First-principles data

When Zr8Au4Zn3Hg in Immm is calculated with PET-OMAD-S (machine-learned potential), the Voigt–Reuss–Hill shear modulus is 30.18 GPa, the isotropic Young's modulus in the Voigt–Reuss–Hill (VRH) scheme is 83.31 GPa, the highest phonon frequency at q = 0 for the cell used in the calculation is 206.2 cm-1, the enthalpy of mixing ΔH_mix from the I4/mmm end members Zr2AuZn and Zr2AuHg is 2.145 meV per atom, the Poisson's ratio (Voigt–Reuss–Hill average) is 0.380 and the longitudinal wave velocity of the polycrystalline aggregate is 3.830 km s⁻¹.
When a 2D slab of SnSe5 in #12 (1L) is calculated with r²SCAN+D3(BJ), the electron affinity is 5.11 eV.
When the (11-20) surface of CdZn3S4 in R3m (7.7 Å film) is calculated with DFT (LDA) (remark: doubtful: it includes the strain energy of another functional's geometry), the surface energy is 0.52 J m⁻².
When YRhAu2(100) surface in #139 (4.0 Å thick) is calculated with DFT-PBEsol (remark: doubtful), the N(E) within ~0.2 eV of EF is 0.556 states/eV per atom.